At the PBEsol level, migration of silicon in the plane of the coincidence interface between Ir(111) and the Ti-terminated (111) face of TiN (16:13 coincidence cell, rotation angle 13.9°, TiN strained by 0.8% and 0.8%) (remark: the same calculation in r2SCAN missed its lab check; an idealized interface) shows an E(substitutional Si) − E(most stable Si state there) of 0.00 eV. At the RPBE level, Si diffusion along the (11-22)[1-100] symmetric tilt grain boundary in hcp Ru (remark: the same calculation in r2SCAN missed its lab check) shows an E(substitutional Si) − E(most stable Si state there) of 0.00 eV, an energy of the Si_Ru–v_Ru pair above the most favourable Si configuration there of 1.86 eV and an E(Si interstitial or interstitialcy) − E(most stable Si state there) of 1.56 eV. At the RPBE level, Si diffusion along the coincidence interface of W(110) with N-terminated TiN(111) (matched at 14:13 surface cells, rotated by 0.8°, TiN strained by 0.8% and -2.2%) (remark: the same calculation in r2SCAN missed its lab check; an idealized interface) shows an E(substitutional Si) − E(most stable Si state there) of 0.00 eV and an energy of the Si_W–v_W pair above the most favourable Si configuration there of 0.28 eV.